Calculated properties

Calculations on Cr at the (11-24)[1-100] symmetric tilt grain boundary of hcp Ru (0.65 nm² per solute atom) with RPBE (remark: only its sign in r2SCAN was checked against measurements) yield a Rice-Wang ΔW_sep per solute, most favorable free-surface site on either side of the fracture (< 0 embrittling) of 0.02 eV.

Calculations on Si at the Σ11 (332)[1-10] symmetric tilt grain boundary of fcc Cu (1.20 nm² per solute atom) with r²SCAN (remark: only its sign was checked against measurements) yield a Rice-Wang ΔW_sep per solute, most favorable free-surface site on either side of the fracture (< 0 embrittling) of -0.25 eV and a solute-induced change in work of separation, with the solute at its most stable site on either fracture surface of -0.03 J m⁻².

With r²SCAN, we obtain for Na at the Cu(111)/TiN(111) coincidence interface with N-terminated TiN (one solute per 0.66 nm² of interface, lattice-matched at 4:3 surface cells with a 30° twist, mismatch strain of -2.4% and -2.4% taken up by TiN) (remark: this method missed its lab check; an idealized interface, with no sites tried inside the TiN; the two sides sheared, so it depends on the coverage) a Rice-Wang strengthening energy per solute atom (positive = strengthening, negative = embrittling), solute remaining on the TiN surface of -3.26 eV and a ΔW_sep (solute on the TiN fracture surface) of -0.79 J m⁻².

With r²SCAN, we obtain for C11b-WSi2 (114)[1-10] STGB with interstitial O (0.82 nm² per solute atom) (remark: not checked against measurements) a Δ(2γ_int) per solute atom in the Rice-Wang model, solute in the as-cleaved position (negative = embrittling) of -2.09 eV, a work of separation with solute minus that without, per area (solute not moved to another surface site after cleavage) of -0.41 J m⁻² and a free-surface segregation energy from an interstitial site in bulk WSi2 (negative if bound), solute left where the cleavage finds it of -4.96 eV.

With GGA-PBEsol, we obtain for interfacial Re in the Cu(111)/Si3N4(0001) coincidence interface (beta polymorph of Si3N4) (one solute per 0.50 nm² of interface, lattice-matched at 9:1 surface cells with a 0° twist, mismatch strain of -0.3% and -0.3% taken up by Si3N4) (remark: the same calculation in r2SCAN missed its lab check; an idealized interface, with no sites tried inside the Si3N4; the fracture surfaces are metastable; the conductor would break within itself first; holds only for this coverage, as the guest rebuilds the face; includes a transfer of charge that parted faces wouldn't have) a Rice-Wang strengthening energy per solute atom (positive = strengthening, negative = embrittling), solute remaining on the Si3N4 surface of 0.08 eV.

With r²SCAN, we obtain for W impurity at the coincidence interface of (111)-oriented Cu and (0001)-oriented Ru (one impurity atom per 0.72 nm², near-coincidence match of 13:12 surface cells, in-plane rotation 16.1°, misfit accommodated by straining the ruthenium -2.7% and -2.7%) (remark: this method missed its lab check; an idealized interface, with no sites tried inside the Ru; the conductor would break within itself first) a solute-induced change in the work of separation per solute atom in the Rice-Wang model, solute on the Ru side after fracture (negative = embrittling) of 1.00 eV and a solute-induced change in work of separation, with the solute on the Ru side after fracture of 0.22 J m⁻².

With GGA-PBEsol, we obtain for N at the Σ3 (110) twist grain boundary in bcc W (one solute atom per 0.85 nm²) (remark: only its sign in r2SCAN was checked against measurements) a Rice-Wang ΔW_sep per solute, most favorable free-surface site on either side of the fracture (< 0 embrittling) of -1.57 eV.

Calculations on Ti at the Σ9 (114)[1-10] symmetric tilt grain boundary in fcc Ir (one solute atom per 1.25 nm²) with RPBE (remark: only its sign in r2SCAN was checked against measurements; the parted cell's thin grains changed as it relaxed) yield a Rice-Wang ΔW_sep per solute, most favorable free-surface site on either side of the fracture (< 0 embrittling) of -0.15 eV.

With GGA-PBEsol, we obtain for manganese on Ni sites in the NiAl(110) / Si-terminated 3C-SiC(111) coincidence interface (one solute per 1.16 nm² of interface, lattice-matched at 10:14 surface cells with a 10.9° twist, mismatch strain of 1.4% and -0.6% taken up by SiC) (remark: the same calculation in r2SCAN missed its lab check; an idealized interface, with no sites tried inside the SiC; includes a transfer of charge that parted faces wouldn't have) a Rice-Wang strengthening energy per solute atom (positive = strengthening, negative = embrittling), solute remaining on the SiC surface of 1.03 eV.

Calculations on Hf at the bcc Mo Σ11 (332)[1-10] symmetric tilt boundary (0.93 nm² per solute atom) with RPBE (remark: only its sign in r2SCAN was checked against measurements) yield a Δ(2γ_int) per solute atom in the Rice-Wang model, solute in the as-cleaved position (negative = embrittling) of 0.17 eV.

Calculations on interfacial Pt in the Mo(110)/Si3N4(0001) coincidence interface (beta polymorph of Si3N4) (one solute per 1.05 nm² of interface, lattice-matched at 15:2 surface cells with a 19.5° twist, mismatch strain of 3.6% and 1.5% taken up by Si3N4) with RPBE (remark: the same calculation in r2SCAN missed its lab check; an idealized interface, with no sites tried inside the Si3N4; the fracture surfaces are metastable; the parted face has a broken bond, near which the guest sits; includes a transfer of charge that parted faces wouldn't have) yield a Rice-Wang strengthening energy per solute atom (positive = strengthening, negative = embrittling), solute remaining on the Si3N4 surface of 1.02 eV.

Calculations on Ge at the coincidence interface of Cu(111) with two sheets of graphene (solute coverage of one atom per 0.66 nm², surface unit cells matched 12:13, relative rotation 16.1°, -1.5% and -1.5% strain on graphene) with RPBE+D4 (remark: the same calculation in r2SCAN missed its lab check; an idealized interface, with no sites tried inside the graphene; its dispersion energy is unsure; its electronic state is unsure) yield a solute-induced change in the work of separation per solute atom in the Rice-Wang model, solute on the Cu side after fracture (negative = embrittling) of -0.11 eV.